DFT results

compound, symmetry, case, lab value, method, remark, result
Ni(001) surface, -, 14.1 Å thick layer, Ni (Fm-3m): mean surface energy = 1.73 J/m², SevenNet-0 (machine-learned potential), -, surface energy per unit area 1.95 J/m^2
wurtzite LiCl(112̄0) surface, -, 9.8 Å thick layer, -, PBE+D3(BJ), doubtful: it includes the strain energy of another functional's geometry, surface energy per unit area 0.34 J/m^2
HgIn₂Se₄ (mercury indium selenide), I4̄, "Au_{Hg}, on 1 of 5 sublattice sites", -, PET-MAD-S 1.6 (machine-learned potential), -, substitution energy 1.27 eV
BaFeCoAs₂ (barium iron cobalt arsenide), I4̄m2, -, -, PBE, -, lattice constant a 3.922 Å; unit-cell parameter c 12.90 Å
ScIn₂GaO₆ (scandium indium gallium oxide), P6̄m2, -, -, SevenNet-l3i5 (machine-learned potential), -, formation energy from the elements -2.10 eV atom⁻¹
CsKMnH₆ (cesium potassium manganese hydride), F4̄3m, -, -, PBE, -, magnetic moment 0.33 Bohr magnetons per atom
TiTa₃O₈ (titanium tantalum oxide), P2/m, -, -, PBE, -, mean density of states in a window of roughly ±0.4 eV centred on E_F 0.440 states/eV per atom; degree of spin polarisation around E_F 15.33 %; maximum local spin moment 0.339 μB
Na₅H₇Se₄O₁₈, P1̄, "S_{Se} (site 1 of 2), on 1 of 4 sublattice sites", -, HSEsol, -, calculated maximum bandgap in the neighbourhood of the Fermi energy 5.506 eV; calculated HOMO-LUMO energy gap ΔE_HL 5.506 eV
VPd₃Ni₂Si₃ (vanadium palladium nickel silicide), Amm2, -, -, SCAN, -, mean density of states in a window of roughly ±0.4 eV centred on E_F 0.501 states/eV per atom; degree of spin polarisation around E_F -11.08 %; maximum local spin moment 1.806 μB
PtPd2NiSi2, P-4m2, -, -, PBEsol, -, mean density of states in a window of roughly ±0.4 eV centred on E_F 0.414 states/eV per atom
Bi₃SbTe₆, -, "Sb_{Bi}× (site 2 of 3) in a sheet, calculated in a cell of 20 atoms", -, PBEsol, -, calculated HOMO-LUMO energy gap ΔE_HL 0.711 eV
HfZrSeS5, Pm, "sheet, 1 layer", -, LDA, -, EA 5.07 eV